According to r2SCAN + Boltzmann transport with a constant relaxation time, L12 LaPb3 [Pm-3m] (structure optimized with r2SCAN) (remark: this method missed its lab check on Hall coefficients for a constant mean free path; the mean Hall coefficient's sign depends on the scattering that is assumed) has an ordinary low-field Hall coefficient RH at 295 K (negative for electrons) of -0.197 ×10⁻¹⁰ m³/C.
According to HSE06, oxygen vacancy (V_O) close to the interface between amorphous HfO2 and amorphous In3GaZn2O8 (2.8 Å into the amorphous In3GaZn2O8 from interface 2, total charge +1, reaction: H in the O vacancy → the vacancy + H on a nearby anion) (remark: one path at one site in one model; the products have a lower arrangement; not checked against measurements) has an activation energy for the reverse reaction, Ea,r of 0.96 eV.